First-principles data

## Al(CH3)3F/Ru(0001)
r²SCAN+rVV10//rev-vdW-DF2 results
remark: the same calculation in rev-vdW-DF2 missed its lab check; a bond is so stretched that an adsorbate may be little more than its pieces; a pose with a barely broken bond is lower; some starts fell apart, so it may be short-lived
ΔEf [Al(s), CH4(g), HF(g), H2(g) reference]: -2.11 eV

## CH3C(O)CHCCHC/Ir(111)
RPBE//rev-vdW-DF2 results
remark: the same calculation in rev-vdW-DF2 missed its lab check
formation energy w.r.t. CH4(g) + H2O(g) + H2(g): 7.93 eV

## atomic B adsorbed on Si-terminated C54-TiSi2(111)
r²SCAN+rVV10//rev-vdW-DF2 results
remark: the same calculation in rev-vdW-DF2 missed its lab check; the surface itself rearranges
formation energy relative to BH3(g) and H2(g): -0.66 eV

## O-site N in amorphous In-Ga mixed oxide ([In]:[Ga] = 1:5), relative to half a molecule each of N2 and O2, electron chemical potential at the CBM, O site with original nearest neighbours Ga at 1.85, 1.86 Å and In at 2.18 Å
DD-PBE0 results
remark: a learned potential made the glass; not checked against measurements, and a related check on crystals missed; one site in one model
defect formation energy, q = +1: 5.71 eV
defect formation energy, q = -1: 3.47 eV

## single water molecule incorporated molecularly or as two hydroxyl groups in amorphous InGaZnO4 with a low density of 4.75 g cm⁻³, at a site beside a void where it rests at charge 0 as two hydroxyls, with O bonded to Zn at 2.00 Å, In at 2.30 Å, In at 2.51 Å, and O bonded to Zn at 2.01 Å, In at 2.19 Å, Fermi level at the conduction band minimum, against water vapour
DD-PBE0 results
remark: a learned potential made the glass; not checked against measurements, and a related check on crystals missed; without dispersion; one site in one model
defect formation energy, q = 0: -0.89 eV

## CH3C/Mo(111)
optB88-vdW//rev-vdW-DF2 results
remark: the same calculation in rev-vdW-DF2 missed its lab check
formation energy relative to CH4(g) and H2(g): 1.18 eV

## C adsorbed on the Al/Ni-terminated (110) surface of NiAl with 10.7 preadsorbed O atoms per nm², surface cell area 0.94 nm²
RPBE//rev-vdW-DF2 results
remark: the same calculation in rev-vdW-DF2 missed its lab check on clean surfaces; the surface itself rearranges
formation energy relative to CH4(g) and H2(g): 2.57 eV
change in adsorption energy relative to the clean surface (positive = weaker binding): 0.17 eV

## adsorbed SiHN(C(CH3)(NCH(CH3)2))(CH(CH3)2) on cobalt (0001)
rev-vdW-DF2 results
remark: this method missed its lab check
formation energy referenced to gas-phase CH4, NH3, SiH4 and H2: 4.48 eV

## fluorine interstitial defect in amorphous In-Ga-Zn oxide of metal composition In:Ga:Zn = 3:2:1, fluoride site at q = -1, bond lengths F–In 2.07 Å and F–Zn 2.11 Å, EF at the CBM, referenced to ½F2
r²SCAN results
remark: a learned potential made the glass; not checked against measurements; one site in one model
defect formation energy, q = -1: -2.99 eV

## Al(CH3CH(CH3)O)(CH3) adsorbed on Al-terminated Al3Ti(110)
r²SCAN+rVV10//rev-vdW-DF2 results
remark: the same calculation in rev-vdW-DF2 missed its lab check
ΔEf [Al(s), CH4(g), H2O(g), H2(g) reference]: 0.37 eV

## AlHCp adsorbed on Al-terminated γ-TiAl(110)
optB88-vdW//rev-vdW-DF2 results
remark: the same calculation in rev-vdW-DF2 missed its lab check
E_f [reference phases: Al(s), CH4(g), H2(g)]: 4.47 eV

## cyclo[C(CH2CH3)(SiCl)CHCHCHCH] adsorbed on Ni-terminated δ-Ni2Si(100) (axes b < a < c)
rev-vdW-DF2 results
remark: this method missed its lab check
formation energy referenced to gas-phase CH4, SiH4, HCl and H2: 3.87 eV

## SiH2I adsorbed on Si-terminated CoSi2(111) precovered with 16.1 Si per nm², 1.12 nm² cell
RPBE//rev-vdW-DF2 results
remark: the same calculation in rev-vdW-DF2 missed its lab check on clean surfaces
formation energy w.r.t. SiH4(g) + HI(g) + H2(g): -0.90 eV
change in adsorption energy relative to the clean surface (positive = weaker binding): 0.18 eV

## acac adsorbed on Al/Co-terminated CoAl(110), acac: acetylacetonate
rev-vdW-DF2 results
remark: this method missed its lab check
formation energy w.r.t. CH4(g) + H2O(g) + H2(g): 3.47 eV

## NH2NH/Rh(111) with 1.9 acac nm⁻² preadsorbed, 1.57 nm² cell, acac: acetylacetonate
r²SCAN+rVV10//rev-vdW-DF2 results
remark: the same calculation in rev-vdW-DF2 missed its lab check on clean surfaces; the slab's lower magnetic state isn't used
formation energy relative to NH3(g) and H2(g): 0.38 eV

## CH3C(CH2)NC/NiSi(111) adsorption system (Ni/Si-terminated, precovered with 13.0 Si atoms nm⁻²), surface cell area 1.16 nm²
RPBE//rev-vdW-DF2 results
remark: the same calculation in rev-vdW-DF2 missed its lab check on clean surfaces; the surface itself rearranges
formation energy w.r.t. CH4(g) + NH3(g) + H2(g): 6.03 eV
change in adsorption energy relative to the clean surface (positive = weaker binding): 0.30 eV

## interstitial H in amorphous Ga-Zn-O with an Ga/Zn atomic ratio of 2/1, averaged over 10 sites with the hydroxyl O coordinated by 1 Ga and 1 Zn, EF at the CBM, referenced to ½H2
HSE06 results
remark: a learned potential made the glass; not checked against measurements
defect formation energy, q = +1: -0.13 eV

## Sc(cyclo[CCHCHCHCH]) adsorbed on Al/Sc-terminated Al3Sc(111) precovered with 13.8 Al per nm², 1.16 nm² cell
rev-vdW-DF2 results
remark: this method missed its lab check on clean surfaces; the surface itself rearranges
E_f [reference phases: Sc(s), CH4(g), H2(g)]: 4.23 eV
change in adsorption energy relative to the clean surface (positive = weaker binding): 0.11 eV

## an O vacancy holding one H in amorphous In-Zn oxide (In:Zn = 1:1), mean over sites, Fermi level at the conduction band minimum, against ½O2 and ½H2
DD-PBE0 results
remark: a learned potential made the glass; not checked against measurements; some of its traps are shallow in r2SCAN, and may ionise in a larger cell
defect formation energy, q = -1: 4.38 eV

## Ta(CH3)3Cl on N-terminated ε-TaN(10-11)
r²SCAN+rVV10//rev-vdW-DF2 results
remark: the same calculation in rev-vdW-DF2 missed its lab check; some starts fell apart, so it may be short-lived
ΔEf [Ta(s), CH4(g), HCl(g), H2(g) reference]: -1.79 eV

## interstitial O2 in amorphous Ga-Zn-O (Ga:Zn = 1:5), relative to O2 in the gas phase, Fermi level at the CBM, averaged over positions next to voids
DD-PBE0 results
remark: a learned potential made the glass; not checked against measurements, and a related check on crystals missed; without dispersion
defect formation energy, q = 0: 0.86 eV
defect formation energy, q = -1: -0.55 eV
defect formation energy, q = -2: -1.68 eV

## CH2C(O)CHC(CH2)O/Ni(111)
RPBE//rev-vdW-DF2 results
remark: the same calculation in rev-vdW-DF2 missed its lab check
formation energy w.r.t. CH4(g) + H2O(g) + H2(g): 7.97 eV

## Ru(Me-amd)(CO)2 adsorbed on Al-terminated RuAl(100), Me-amd: N,N'-dimethylacetamidinate
RPBE//rev-vdW-DF2 results
remark: the same calculation in rev-vdW-DF2 missed its lab check; some starts fell apart, so it may be short-lived
formation energy relative to Ru(s), CH4(g), NH3(g), H2O(g) and H2(g): 7.91 eV